Computed values

GaF3(01-12), fivefold site, reaction Ga(dmae)2* + F* → Ga vacancy + GaF(dmae)2(g) (dmae = 2-dimethylaminoethoxide) at a top Ga atom (originally bonded to 5 F), A = 2.01 nm² per surface cell
functional: RPBE//r2SCAN+rVV10
remark: not checked against measurements; a state may be metastable
E_des(etch product): 1.38 eV

YF3(010), reaction YI2* + F* → Y vacancy + YFI2(g) at a top Y atom (originally bonded to 8 F), A = 1.66 nm² per surface cell
functional: ωB97M-V//r2SCAN+rVV10
remark: not checked against measurements
E_des(etch product): 6.54 eV

β-ZrF4(100) with one added ZrF4 unit, reaction Zr(N2H4)* + 4 F* → ZrF4(N2H4)(g) at the added Zr atom (originally bonded to 6 F), 1.54 nm² cell
functional: HSE06-D3(BJ)//r2SCAN+rVV10
remark: not checked against measurements
E_des(etch product): 2.75 eV

sixfold-coordinated site on the α-AlF3 (01-12) surface, reaction AlBr* + 2 F* → Al vacancy + AlF2Br(g) at a top Al atom (originally bonded to 6 F), A = 1.92 nm² per surface cell
functional: rev-vdW-DF2//r2SCAN+rVV10
remark: not checked against measurements
E_des(etch product): 4.67 eV